* LaNd2SnO (space group P4/mmm): SevenNet-0 (machine-learned potential) C44 11.13 GPa, Poisson's ratio νH in the Hill approximation 0.392, polycrystalline longitudinal sound velocity 3.600 km/s, shear sound speed (polycrystalline) 1.521 km/s, Debye characteristic temperature from elastic data 175.0 K
* Zn7S3Te4 (space group R3m): SevenNet-0 (machine-learned potential) C44 12.20 GPa, Poisson's ratio νH in the Hill approximation 0.367, polycrystalline longitudinal sound velocity 3.736 km/s, shear sound speed (polycrystalline) 1.713 km/s, Debye characteristic temperature from elastic data 195.5 K
* Ta4V3 (space group P6/mmm): PET-MAD-S 1.6 (machine-learned potential) C44 87.83 GPa, Poisson's ratio νH in the Hill approximation 0.287, polycrystalline longitudinal sound velocity 4.637 km/s, shear sound speed (polycrystalline) 2.534 km/s, Debye characteristic temperature from elastic data 331.9 K
* PbBi2O6 (space group P-31m): PET-OMat-S (machine-learned potential) C44 32.19 GPa, Poisson's ratio νH in the Hill approximation 0.301, polycrystalline longitudinal sound velocity 3.865 km/s, shear sound speed (polycrystalline) 2.062 km/s, Debye characteristic temperature from elastic data 268.0 K
* RbInBiH (space group P3m1), constrained to the CsInBiH lattice: rev-vdW-DF2 C44 9.07 GPa, Poisson's ratio νH in the Hill approximation 0.227, polycrystalline longitudinal sound velocity 2.306 km/s, shear sound speed (polycrystalline) 1.370 km/s, Debye characteristic temperature from elastic data 140.6 K
* MgSc2Te4 (space group R-3m): PET-MAD-S 1.6+D3(BJ) (machine-learned potential) C44 13.80 GPa, Poisson's ratio νH in the Hill approximation 0.243, polycrystalline longitudinal sound velocity 3.373 km/s, shear sound speed (polycrystalline) 1.965 km/s, Debye characteristic temperature from elastic data 211.8 K
* Ge4SO7 (space group R3): PET-OMat-S (machine-learned potential) C44 41.47 GPa, Poisson's ratio νH in the Hill approximation 0.405, polycrystalline longitudinal sound velocity 4.819 km/s, shear sound speed (polycrystalline) 1.930 km/s, Debye characteristic temperature from elastic data 297.4 K
* In2BiSe (space group R-3m): MACE-MPA-0 (machine-learned potential) C44 23.54 GPa, Poisson's ratio νH in the Hill approximation 0.379, polycrystalline longitudinal sound velocity 2.624 km/s, shear sound speed (polycrystalline) 1.158 km/s, Debye characteristic temperature from elastic data 127.4 K
* AuCo5Sn6 (space group P-3m1): PET-OMat-S (machine-learned potential) C44 61.47 GPa, Poisson's ratio νH in the Hill approximation 0.332, polycrystalline longitudinal sound velocity 4.030 km/s, shear sound speed (polycrystalline) 2.022 km/s, Debye characteristic temperature from elastic data 256.5 K
* SrCaW2O8 (space group I-4): PET-MAD-S 1.6 (machine-learned potential) C44 33.61 GPa, Poisson's ratio νH in the Hill approximation 0.308, polycrystalline longitudinal sound velocity 4.580 km/s, shear sound speed (polycrystalline) 2.411 km/s, Debye characteristic temperature from elastic data 334.3 K
* InGa3Al3Sb7 (space group R3m): PBEsol C44 24.94 GPa, Poisson's ratio νH in the Hill approximation 0.268, estimated Vickers hardness (empirical correlation) 4.209 GPa, polycrystalline longitudinal sound velocity 4.180 km/s, shear sound speed (polycrystalline) 2.354 km/s, Debye characteristic temperature from elastic data 251.9 K
* Cr8Pt (space group I4/mmm), constrained to the V8Pt lattice: SevenNet-l3i5 (machine-learned potential) C44 32.06 GPa, Poisson's ratio νH in the Hill approximation 0.385, polycrystalline longitudinal sound velocity 4.366 km/s, shear sound speed (polycrystalline) 1.888 km/s, Debye characteristic temperature from elastic data 264.4 K
* Ga7P5As2 (space group I-4m2): MACE-MPA-0+D3(BJ) (machine-learned potential) C44 53.24 GPa, Poisson's ratio νH in the Hill approximation 0.287, estimated Vickers hardness (empirical correlation) 6.193 GPa, polycrystalline longitudinal sound velocity 5.535 km/s, shear sound speed (polycrystalline) 3.023 km/s, Debye characteristic temperature from elastic data 364.1 K
* Au7Pt (space group I4/mmm): EAM (force field) C44 41.68 GPa, Poisson's ratio νH in the Hill approximation 0.420, polycrystalline longitudinal sound velocity 3.256 km/s, shear sound speed (polycrystalline) 1.207 km/s, Debye characteristic temperature from elastic data 159.6 K
* Ir3Si2 (space group P-3m1): MACE-MPA-0 (machine-learned potential) C44 124.8 GPa, Poisson's ratio νH in the Hill approximation 0.330, polycrystalline longitudinal sound velocity 5.172 km/s, shear sound speed (polycrystalline) 2.608 km/s, Debye characteristic temperature from elastic data 357.6 K
* Fe3RhPt2 (space group P3m1): MACE-MPA-0 (machine-learned potential) C44 31.19 GPa, Poisson's ratio νH in the Hill approximation 0.364, polycrystalline longitudinal sound velocity 4.280 km/s, shear sound speed (polycrystalline) 1.978 km/s, Debye characteristic temperature from elastic data 276.3 K